First-principles data

- gaseous Si(OH)2(OMe)2, name: dihydroxydimethoxysilane: ωB97M-V//ωB97X-D3(BJ) O 2p weight in the hole orbital created by vertical ionization 76 %, H 1s weight in the hole orbital created by vertical ionization 14 %, C 2p weight in the hole orbital created by vertical ionization 8 %, √⟨r²⟩ of the orbital emptied upon vertical ionization 2.0 Å
- a-InGaZnO (In:Ga:Zn = 5:1:3), H atom (of a hydroxyl; nearest O at 1.001 and 1.71 Å; its O has Ga at 1.96 Å (which has 4 O), In at 2.27 Å (6 O), In at 2.30 Å (6 O)) at interstitial H (charge +1; as a hydroxyl; nearest metals Zn at 2.4 Å, In at 2.6 Å, Ga at 2.6 Å, In at 2.8 Å and In at 3.1 Å): r²SCAN (remark: such values missed their lab check, which had only other elements; a learned potential made the glass) NQCC C_Q for ²H 0.190 MHz, electric field gradient asymmetry parameter 0.08
- amorphous indium zinc oxide with an atomic In:Zn ratio of 2:1, O atom (bonded to 3 In and 1 Zn; 3.64 Å from the defect) at interstitial H (charge -1; as a hydroxyl; nearest metals Zn at 2.6 Å, In at 2.7 Å, In at 2.8 Å, Zn at 2.9 Å and In at 3.1 Å): r²SCAN (remark: such values missed their lab check; a learned potential made the glass; it may ionize in a larger cell; metals trap two of the electrons, and in HSE06 such forms are almost never as stable as charge +1; the sign means little, as η is near 1) ¹⁷O quadrupolar coupling constant C_Q -2.25 MHz, electric field gradient asymmetry parameter 0.92
- N2O adsorbed on 4H-SiC(0001), with one H on each top Si atom, coverage 1.02 per nm², intact: ωB97M-V//r²SCAN+rVV10 (remark: not checked against measurements; at best metastable, as a reacted form is lower in r2SCAN+rVV10) adsorption energy, defined as E(adsorbate/surface) − E(surface) − E(free adsorbate) -0.15 eV
- Ag (fcc) Σ=3 asymmetric tilt boundary, GB planes (771)/(113), rotation axis [1-10]: r²SCAN (remark: not checked against measurements) ideal work of separation referenced to relaxed pristine surfaces 1.91 J m⁻², bulk cleavage energy on the grain boundary planes 2.15 J m⁻²
- surface reaction BCl<sub>3</sub>_ads → BCl<sub>2</sub>_ads + Cl_ads on single-crystal Cu(111): optB88-vdW//rev-vdW-DF2 (remark: the same calculation in rev-vdW-DF2 missed its lab check) reaction barrier measured from the adsorbed reactant 0.18 eV, transition-state energy relative to the gas-phase reactant -0.22 eV
- m-hafnium oxide, Ta interstitial defect, net spin 1 μB at charge -2 and 0 μB at charge -3: DD-r²SCAN + one-dimensional multiphonon theory with HSE06 coupling (remark: one charge is never the lowest (negative U); the carrier changes its orbital on the way; such values missed their lab check badly, and real capture can be far faster) σ<sub>n</sub>(T = 300 K) for direct multiphonon capture of an electron at a defect of charge -2 9.1e-21 cm²
- rhombohedral YOF [R-3m], Mo on Y's site: DD-RSH-CAM highest stable charge state 3 e